When Hf(NO3)4 adsorbed on a full inhibitor layer of acetic acid (bound by AcOH + OH* → C2H3O2* + H2O; 3.4 per nm²), less one molecule per cell, on amorphous SiO2 film surface with an areal OH density of 4.1/nm² (surface cell area 1.45 nm²) is calculated with r2SCAN+rVV10 (remark: not checked against measurements; one patch of a glass that a learned potential made; the slab has a lower form), the molecular adsorption energy (negative if bound) is -1.49 eV.
We ran r2SCAN+rVV10 on tricarbonyl(trimethylenemethane)ruthenium adsorbed on a full inhibitor layer of acetic acid (bound by AcOH + NH2* → C2H3O2* + NH3; 4.3 per nm²) on amorphous Si3N4 film surface with NH2 and NH site densities of 4.3 and 4.3 nm⁻², respectively (surface cell area 1.16 nm²) (remark: not checked against measurements; one patch of a glass that a learned potential made; the slab has a lower form) and found that its molecular adsorption energy (negative if bound) is -0.65 eV.
We ran r2SCAN+rVV10 on dichlorodimethylsilane adsorbed on clean W(110) (surface cell area 1.13 nm²) and found that its molecular adsorption energy (negative if bound) is -0.84 eV.
When (benzene)(1,3-cyclohexadiene)ruthenium adsorbed on a full inhibitor layer of bis(dimethylamino)dimethylsilane (bound by SiMe2(NMe2)2 → SiC6H17N2* + ½ H2; 1.9 per nm²) on bare Ru(0001) (1.57 nm² cell) is calculated with rev-vdW-DF2//r2SCAN+rVV10 (remark: not checked against measurements), the molecular adsorption energy (negative if bound) is -0.65 eV.